Calculated properties

| Formula | Symmetry | Method | Offset of the lowest direct gap above the band gap, calculated with the optimally tuned hybrid [eV] |
|---|---|---|---|
| Ca₆HfO₈ | #225 | an optimally tuned hybrid (PBE-based, with a spin-orbit correction) | 0.00 |